Q: What does DFT-r2SCAN give for orthorhombic Ti₂SnO₅ (space group Pbam, No. 55)?
A: The ΔEf is -2.74 eV/atom.

Task: estimate the DFT-r2SCAN result for trigonal KNbTeO₆ (space group P312, No. 149).
Answer: ΔEf -1.98 eV/atom

Q: What does DFT-HSE06 give for hexagonal BeBCN₃ (space group P6₃/m, No. 176)?
A: The ΔEf is -0.83 eV/atom.

Q: What does DFT-r2SCAN give for tetragonal La₈In (space group I4/mmm, No. 139)?
A: The ΔEf is -0.12 eV/atom.

Task: estimate the DFT-r2SCAN result for tetragonal Nb₃Cu₂Sn₂ (space group P4/mmm, No. 123).
Answer: ΔEf 0.07 eV/atom

Q: What does DFT-r2SCAN give for tetragonal LiHg₂InS₄ (space group I4̄, No. 82)?
A: The ΔEf is -0.67 eV/atom.

Task: estimate the r²SCAN+rVV10 result for trigonal Cs₂RbPd₃In₅ (space group P3̄m1, No. 164).
Answer: ΔEf -0.36 eV/atom

Task: estimate the r²SCAN+rVV10 result for monoclinic ordered PbZr₀.₅Ti₀.₅O₄ (space group P2/c, No. 13).
Answer: ΔEf -2.29 eV/atom